Calculated properties

| crystal | space group | case | method | remark | E<sub>surf</sub> [J m⁻²] |
|---|---|---|---|---|---|
| LaPdNiGe2 | P4/nmm | (100) surface, 8.4 Å film | optB86b-vdW | doubtful: it includes the strain energy of another functional's geometry | 1.4 |